Calculated properties

We ran r²SCAN+rVV10 on a film of hexagonal C(0001) on Co2Si(101) and found that its work of separation per unit area is 0.63 J/m², its closest atomic contact across the interface is 2.02 Å and its contact potential across the interface is -0.75 eV.
When a film of Ta2C(01-11) on AlInAs2(100) [zincblende (110)] is calculated with r²SCAN+rVV10 (remark: this method failed a lab check: work of separation), the work of separation per unit area is 1.79 J/m².
When a film of Mo(111) on ZrMo2O8(20-1) is calculated with r²SCAN+rVV10 (remark: this method failed a lab check: work of separation), the work of separation per unit area is 2.38 J/m².
We ran r²SCAN+rVV10 on a film of TiRu(110) on PtTe(0001) and found that its work of separation per unit area is 2.15 J/m², its closest atomic contact across the interface is 2.58 Å and its contact potential across the interface is -0.23 eV.
We ran r²SCAN+rVV10 on a film of tetragonal HfO2(001) on Te(10-10) and found that its work of separation per unit area is 0.32 J/m², its closest atomic contact across the interface is 2.82 Å and its interface dipole Δ is 0.43 eV.
We ran r²SCAN+rVV10 on a film of PrMg(110) on AgCd2GaS4(100) (remark: this method failed a lab check: work of separation) and found that its work of separation per unit area is 1.92 J/m².
We ran r²SCAN+rVV10 on Pt(001) deposited on HfO2(210) (polar orthorhombic hafnia type) (remark: this method failed a lab check: a work of adhesion's change between two substrates) and found that its interface separation energy is 1.60 J/m², its Wad (capped at 2γ_metal) is 1.60 J/m² and its contact angle (CA) is 111 deg.
We ran r²SCAN+rVV10 on a film of TlBiTe2(10-14) on Sr2PdO3(001) and found that its work of separation per unit area is 0.53 J/m², its closest atomic contact across the interface is 2.25 Å and its interface dipole Δ is 1.52 eV.
When a film of monoclinic Al2O3(100) on NiO(100) is calculated with r²SCAN+rVV10, the work of separation per unit area is 2.38 J/m², the closest atomic contact across the interface is 1.94 Å and the interface dipole Δ is 0.45 eV.
We ran r²SCAN+rVV10 on P43212 ZnP2(001) on Ama2 Sr2GeSe4(010) and found that its work of separation per unit area is 0.48 J/m², its closest atomic contact across the interface is 2.47 Å and its interface dipole Δ is 0.90 eV.
When a film of MoSe2(0001) on Sr2TiO4(001) is calculated with r²SCAN+rVV10, the work of separation per unit area is 0.44 J/m², the closest atomic contact across the interface is 3.29 Å and the interface dipole Δ is 0.61 eV.
We ran r²SCAN+rVV10 on In(101) deposited on B-terminated CuAl2-type Ta2B(001) and found that its interface separation energy is 2.09 J/m², its Wad (capped at 2γ_metal) is 1.03 J/m², its contact angle (CA) is 0 deg and its equilibrium interface separation deq is 1.84 Å.
We ran r²SCAN+rVV10 on Fm-3m SnTe(100) on R-3m YOF(0001) and found that its work of separation per unit area is 0.32 J/m², its closest atomic contact across the interface is 2.94 Å and its interface dipole Δ is 0.05 eV.
When Fm-3m Cu(100) on P4mm PbTiO3(100) is calculated with r²SCAN+rVV10 (remark: this method failed a lab check: work of separation), the work of separation per unit area is 1.35 J/m².
When a film of ZrGe2(021) on Ni2Si(101) is calculated with r²SCAN+rVV10, the work of separation per unit area is 2.85 J/m², the closest atomic contact across the interface is 2.31 Å and the contact potential across the interface is -0.25 eV.
We ran r²SCAN+rVV10 on P42/mnm MoO2(001) on Fm-3m TiC(100) and found that its work of separation per unit area is 1.67 J/m², its closest atomic contact across the interface is 1.97 Å and its contact potential across the interface is -0.20 eV.